Simulation summary

| crystal | space group | system | functional | remark | result |
|---|---|---|---|---|---|
| amorphous InGaZnO4 (cooled at 3 K/ps) | - | O atom (bonded to 2 Ga and 1 Zn; 3.87 Å from the defect) at interstitial H (charge +1; as a hydroxyl; nearest metals Zn at 2.4 Å, Zn at 2.5 Å, In at 2.7 Å, Ga at 2.7 Å and Zn at 2.8 Å) | HSE06 on r²SCAN geometries | such values missed their lab check; a learned potential made the glass; includes a lasting rearrangement of the glass | C_Q(¹⁷O) 3.89 MHz |
| model 2 of the a-SiO₂/a-InGaZnO₄ interface with a nearby oxygen vacancy | - | 0.5 Å into the amorphous SiO2 from interface 2, total charge +1, reaction: H in the O vacancy → the vacancy + H on a nearby anion | DFT-r2SCAN | one path at one site in one model; not checked against measurements | activation energy of the forward reaction 2.72 eV |
| a Si dangling bond (backed by three Si) near the interface of Si2N2O on Si(001) | - | 1.0 Å into the Si from interface 2, total charge 0, reaction: Si• + HF → Si-F + H | RPBE | one path at one site in one model; the released atom ends up bonded, not free; not checked against measurements | energy of the final state relative to the initial state -0.41 eV |
| single interstitial Cu atom in a-ZrSiO₄ | - | charge state +1, averaged over the lowest-energy site in each cell | DFT-r2SCAN | a learned potential made the glass | Bader charge of Cu 0.73 e; net magnetic moment (spin) 0 μB |
| gas-phase electron-impact dissociative ionization RhOI₂ + e⁻ → RhI₂⁺ (rearranged) + O + 2e⁻ | - | - | B2GP-PLYP-D3(BJ)//ωB97X-D3(BJ) | not checked against measurements | thermodynamic threshold energy at 0 K 12.95 eV |
| (001)-oriented monoclinic HfO₂ between two (111)-oriented TiN electrodes | - | Hf atom (bonded to 5 O at 2.02 to 2.40 Å; 2.6 Å into the monoclinic HfO2(001) from the electrode's outer plane) in a stack | PBEsol ΔSCF on r²SCAN geometries | atoms' shifts narrowly missed their lab check; one small model of the interface; a final state screened by an electron from the metal, up to 1 eV under the poorly screened one; the oxide's binding energies are probably too high | Hf 4f core-level shift relative to the free HfF₄ molecule (solid BE from E_F, molecular BE from E_vac) -9.10 eV |
| amorphous gallium zinc oxide with an atomic Ga:Zn ratio of 2:1 | - | O atom (neighbours Ga at 1.80 Å (which has 4 O), Zn at 1.88 Å (4 O), Ga at 2.02 Å (5 O)), quenched, defect-free, sample ID 1 | r²SCAN ΔSCF | not checked against measurements; a learned potential made the glass | O 1s core-level shift (CLS) from the mean O binding energy in the pristine film -0.10 eV |
| wurtzite zinc oxide | #186 | arsenic substitutional on oxygen, charge 0, spin 1/2, about Cs symmetry, nucleus: O with 4 Zn at 1.97 to 1.99 Å, 3.33 Å from the atom with the most spin, mean of 2 alike | r²SCAN on HSE06 geometries | in a test radical the isotropic part was over 25% off the all-electron value | a_iso(¹⁷O) -14.9 MHz; anisotropic ¹⁷O hyperfine coupling constant b (A∥ = a + 2b) -6.06 MHz |
| polar orthorhombic (Pca21) HfO2 with Al on 6.25% of the cation sites and compensating vacancies on 1.56% of the O sites | - | (111) film at +1% biaxial strain, one quasi-random Hf30Al2O63 cell, single domain, axis 1 the long one and 3 along the polarization as counted from fluorite | DFT-r2SCAN | not checked against measurements | second-order elastic constant C11 277 GPa; second-order elastic constant C22 378 GPa; second-order elastic constant C33 396 GPa; second-order elastic constant C23 125 GPa; second-order elastic constant C13 76 GPa; second-order elastic constant C12 98 GPa |
| gaseous CrCl4 | - | - | r²SCAN-D4//PBE0-D3(BJ) | - | spin-state splitting E_BS-singlet − E_triplet 62.1 kJ mol⁻¹ |
| oxidation by aqueous ClO⁻ of the Si–H bond in silicon modeled as a Si(SiH₃)₃–H cluster | - | multistep oxidation in 1 M etchant with 3 extra explicit solvent waters | ωB97M-V/SMD//B3LYP-D4 | this method missed its lab check | Gibbs free energy of the reactant complex relative to the separated reactants at 25 °C 34.3 kJ mol⁻¹; Gibbs free energy of the first transition state (Si-O bond formation) relative to the separated reactants at 25 °C 55.9 kJ mol⁻¹; free energy ΔG of the reaction intermediate referenced to infinitely separated reactants (adduct, 25 °C) 52.4 kJ mol⁻¹; Gibbs energy of the second transition state relative to the separated reactants (H-O forms, Si-H breaks and O-Cl breaks, 25 °C) 98.1 kJ/mol; G_rel of the product complex (25 °C, reference: infinitely separated reactants) -355.4 kJ mol⁻¹ |
| CuAu-I GaAlAs₂ | - | silver interstitial defect, atomically ordered alloy, each species in equilibrium with its pure elemental phase | rev-vdW-DF2 with HSE06 band edges | a lower state may be missing; not checked against measurements | formation energy (E_F = E_g/2) 2.02 eV; equilibrium charge state for a mid-gap Fermi level 1 e |
| alpha-Al2O3 | R-3c | vacancy of O next to a vacancy of O, charge -1, spin 1/2, about Ci symmetry, nucleus: Al with 5 O at 1.88 to 2.01 Å, 2.82 Å from the atom with the most spin, mean of 2 alike | DFT-HSE06 | the isotropic part lacks core polarization | aluminum-27 A-tensor principal value closest to zero 433 MHz; intermediate-magnitude principal value of the ²⁷Al hyperfine tensor 433 MHz; aluminum-27 A-tensor principal value with the largest magnitude 476 MHz |
| Ir(111)-(2×2) with 0.25 ML of O in fcc sites | - | S atom (bonded to 3 Ir of the surface) of reacted COS (split into CO (on Ir) and S (on Ir)), θ = 0.98 nm⁻² | RPBE ΔSCF on r²SCAN+rVV10 geometries | not checked against measurements; other products may be lower | ΔE_B(S 2p3/2) relative to C-bonded S in COS gas with the surface's pre-adsorption work function added -2.99 eV |
| C11b MoSi2(110) / 1 atomic plane of rock-salt TiN(001) / C11b MoSi2(110) junction | - | layers given from bottom to top, coincidence supercell of 6:12:6 surface cells, strain ≤ 2.5%, close-packed directions rotated by 3° then 3° from one crystal to the next | LAK + Landauer transport | the same calculation in r2SCAN missed its lab check on sharp joins of pure metals; an idealized interface; a layer is distorted or partly rebuilt; sensitive to the cell, as the crystal has few channels | area-specific resistance 17.8 fΩ m²; mean reflection coefficient for electrons 65.0 %; Landauer G/A 0.03640 ×10¹⁵ S/m² |
| clean W(110) surface | - | reaction Mo(NtBu)2(NMe2)2 → Mo(NtBu)2(NMe2)* + NMe2* (Mo(NtBu)2(NMe2)2 = bis(tert-butylimido)bis(dimethylamido)molybdenum) at a full inhibitor layer of trimethoxy(propyl)silane (bound by Si(nPr)(OMe)3 → SiC5H13O2* + CH2O* + ½ H2; 2.0 per nm²), less one molecule per cell,, supercell area 1.48 nm², p_gas = 10 Pa | transition-state theory on optB88-vdW//r²SCAN+rVV10 | not checked against measurements; a higher saddle may lie on the way; an unconfirmed saddle; the product can fall back, so it assumes a further step that takes 1 s; the reference layer relaxed to a lower form; with estimated vibrations | log10 of the site-normalized net reaction rate in s⁻¹ at 150 °C, with competing channels neglected -1.3; log10 of the site-normalized net reaction rate in s⁻¹ at 250 °C, with competing channels neglected -3.8; log10 of the site-normalized net reaction rate in s⁻¹ at 350 °C, with competing channels neglected -6.4 |
| amorphous SiO2 with 4.1 OH per nm² | - | reaction [C2F3O2]* + MoO2Cl2 → Cl* + [C2F3O2]MoO2Cl at a full inhibitor layer of CF3COOH (bound by CF3COOH + OH* → C2O2F3* + H2O; 3.4 per nm²), less one molecule per cell,, 1.45 nm² cell | rev-vdW-DF2//r²SCAN+rVV10 | not checked against measurements; one patch of a glass that a learned potential made; the slab has a lower form | reaction energy from the separated reactants to the adsorbed products 0.24 eV; reaction energy to the fully separated products, referenced to the separated reactants 0.44 eV |
| pair of neutral Ar and Rh atoms in vacuum | - | state: lowest found, energy reference: free atoms | scalar-relativistic r²SCAN | not checked against measurements | interatomic potential at 1.2 Å 46.34 eV; interatomic potential at 1.3 Å 30.33 eV; interatomic potential at 1.4 Å 19.86 eV; interatomic potential at 1.5 Å 12.95 eV; interatomic potential at 1.6 Å 8.395 eV; interatomic potential at 1.8 Å 3.204 eV |
| wurtzite aluminum nitride | #186 | carbon substitutional on aluminum | DFT-HSE06 | a charge may not be stable; this method missed its lab check on levels | zero-phonon line (ZPL) for hole capture at q = 0 3.95 eV; lattice relaxation energy for hole capture by the 0 charge state 1.41 eV; mean energy of the phonons coupled to hole capture by a centre of charge 0 76 meV; lower bound on the electron–phonon coupling strength (Huang–Rhys S) for hole capture at defect charge 0 18.6; classical barrier ΔE_b for non-radiative hole capture in the 0 charge state 1.15 eV; photoluminescence peak energy for radiative recombination of a valence-band hole with the defect in charge state 0 2.54 eV |
| ZnMe2 adsorbed on a free monolayer of MoS2 | - | non-dissociative adsorption, θ = 0.72 nm⁻² | r²SCAN+rVV10 | - | q_ads (Bader, net) 0.00 e; vacuum energy level shift on adsorption 0.02 eV |
| supported Ru_2 cluster on 1L SnS₂ (1T polytype) | - | lowest-energy structure found, unreacted with the surface | rev-vdW-DF2 | the same calculation in r2SCAN+rVV10 missed its lab check; a much lower form may have been missed; rests on an intact structure that is metastable against reacting with the surface; a cluster fell apart in this method; its magnetic state differs between methods | E_b = [n E_adatom/slab − E_cluster/slab − (n − 1) E_slab]/n -1.14 eV; energy required to detach a single atom from the cluster onto the bare surface as an isolated adatom -2.28 eV; E/atom above the bulk metal 2.64 eV; cluster binding energy per atom with respect to atoms in vacuum (> 0 if bound) 4.52 eV |
| platinum silicide | #62 | F substituting for Si in an off-center position | RPBE | not checked against measurements; the crystal distorts easily, so it may depend on the cell; may depend on the cell's size | formation energy relative to the most stable F site in the extreme Pt-rich limit, where a native defect has zero formation energy 0.00 eV; formation energy relative to the most stable F site in the extreme Si-rich limit, where a native defect has zero formation energy 1.10 eV; ΔE_f relative to the most stable F site (midpoint chemical potentials) 0.52 eV |
| Cu_Si in δ-Ni₂Si(100) (Ni termination, depth 3.1 Å) | - | unit cell with b < a < c | BEEF-vdW on rescaled rev-vdW-DF2 geometries | the same calculation in rev-vdW-DF2 missed its lab check on pure metals | E_seg (vs. equivalent site 3.5 Å deep, negative when this site is preferred) 0.16 eV |
| F occupying the oxygen site in a-In₂O₃ | - | replacing O that was bonded to In at 2.05, 2.11, 2.20 and 2.23 Å, Fermi energy at the conduction band edge, with respect to ½F₂ and ½O₂ | DFT-HSE06 | a learned potential made the glass; not checked against measurements; one site in one model; the ion has left its site, so it's more like an interstitial near a neutral vacancy | charged-state formation energy (q = -1) 0.84 eV |
| the reaction Ni(iPr-amd)2(g) + SiH2Cl2(g) → NiSi(s) + 2 CH3CH(CH3)NCCH2(g) + 2 CH3CN(g) + C2H2(g) + 4 H2(g) + 2 HCl(g) | - | iPr-amd: N,N'-diisopropylacetamidinate | RPBE//rev-vdW-DF2 | this method missed its lab check, putting depositions too far uphill | ΔE_rxn (electronic) 7.02 eV; Δ_rG at 200 °C, p_i = 1 bar for every gas -0.80 eV; Δ_rG at 300 °C, p_i = 1 bar for every gas -2.16 eV; Δ_rG at 400 °C, p_i = 1 bar for every gas -3.52 eV |
| layered hexagonal (held flat) Ga0.75Sc0.25N with Y on 2.08% of the cation sites | - | stress-free, one quasi-random Ga35Sc12YN48 cell | HSE06 on r²SCAN+rVV10 geometries | not checked against measurements | VBM relative to wurtzite, aligned at the anions 0.82 eV; shift of the conduction band minimum from its wurtzite-phase value, referenced to the anions -0.09 eV |
| amorphous In-Zn oxide (In:Zn = 1:5) | - | O atom (neighbours Zn at 1.94 Å (which has 4 O), In at 2.10 Å (5 O), In at 2.16 Å (5 O), Zn at 2.21 Å (4 O); 2.56 Å from the defect) at interstitial H (charge -1; as H on metal; nearest metals Zn at 1.6 Å, In at 2.1 Å, Zn at 2.6 Å, Zn at 3.2 Å and Zn at 3.2 Å) | HSE06 ΔSCF on r²SCAN geometries | not checked against measurements; a learned potential made the glass; usually not the lowest form at this charge; without the cell's charged background, about 0.2 eV higher per unit of positive charge | O 1s core-level shift (CLS) from the mean O binding energy in the pristine film 0.13 eV |
| ScAgGe | #189 | at the r2SCAN equilibrium geometry | DFT-HSE06 | - | (ρ₀λ)_a, constant mean free path 205 ×10⁻¹⁶ Ω m²; resistivity–mean free path product for transport along c, constant-λ approximation 51.8 ×10⁻¹⁶ Ω m²; ρ·λ (constant-MFP model, with ρ taken as 3/Tr σ) 103 ×10⁻¹⁶ Ω m² |
| aqueous cleavage of the Si-Cl bond of Si(OSiH3)2(OH)-Cl (a cluster model of SiO2 with leftover Cl) by acid hydrolysis with H3O⁺ | - | microsolvated by 3 extra waters, 1 mol/L etchant, associative route | PBE0-D3(BJ)/SMD//B3LYP-D4 | this method missed its lab check; probably too high, as the hydronium must stay beside the bond | largest free energy barrier at 25 °C measured from the reactants or any preceding minimum 69.5 kJ mol⁻¹; log10 of the per-bond transition state theory rate in s⁻¹ at 25 °C in 1 M etchant 0.6 |
| rupture of the Si–N linkage of Si(NHSiH₃)₃-NH₂, a molecular model of silicon nitride, by HF together with acetic acid in aqueous medium | - | associative route in 1 M pre-associated etchant with 3 extra explicit solvent waters | PBE0-D3(BJ)/SMD//B3LYP-D4 | this method missed its lab check; ωB97M-V's Si-N barriers are far below those from measured etch rates | largest free energy barrier at 25 °C measured from the reactants or any preceding minimum 30.3 kJ mol⁻¹; log10(k_Eyring/s⁻¹) per bond at 25 °C with 1 mol/L pre-associated etchant 7.5 |
| HCl adsorbed on bare anatase TiO2(001) | - | coverage 0.78 per nm², intact | r²SCAN+rVV10 | the real surface's reconstruction is left out; at best metastable, as a reacted form is lower in r2SCAN+rVV10; a bond of the surface opens | shortest Cl_ads–Ti_surf bond distance 2.62 Å; largest change in d(Cl–H) from the free to the adsorbed molecule 0.014 Å |
| interstitial H at the coincidence interface of NiAl(110) with Ta-terminated WC-type TaN(0001) | - | one solute atom per 1.51 nm², matched at 13:20 surface cells, rotated by 16.1°, TaN strained by 1.5% and -0.6% | RPBE | the same calculation in r2SCAN missed its lab check; an idealized interface, with no sites tried inside the TaN; the conductor would break within itself first | Rice-Wang embrittlement energy per solute atom, signed negative for embrittlers and positive for cohesion enhancers, solute ending up on the TaN fracture surface -1.23 eV |